When orthorhombic Ge2SnSe2Te (Imm2, No. 44) (+4.5% shear strain between [001] and [100]) is calculated with PET-OMAD-S (machine-learned potential), the energy relative to the unstrained cell is 7.716 meV/atom and the shear stress is 2.198 GPa.

We ran MEAM (force field) on CoCu (Pmm2) (+1.5% biaxial strain in the (001) plane, other dimensions held) and found that its energy relative to the unstrained cell is 5.403 meV/atom and its mean in-plane stress, positive in tension is 5.641 GPa.